cubic intermetallic HfNi<sub>3</sub> (Pm-3m, cubic), (211) face, no spin by r²SCAN => surface energy 2.50 J/m2
rhombohedral Be<sub>4</sub>GeSi<sub>2</sub>BC<sub>3</sub>N (R3m, rhombohedral) by HSE06 => computed band gap 0.80 eV
monoclinic BiHf<sub>23</sub>O<sub>48</sub> (bismuth hafnium oxide) (Cm, monoclinic) by r²SCAN => density 10.45 g/cm³, energy above competing phases 55 meV/atom, cohesive energy 7.59 eV/atom
AuScO2 (R-3m) by r²SCAN => density 8.25 g/cm³, energy above competing phases 15 meV/atom, cohesive energy 5.69 eV/atom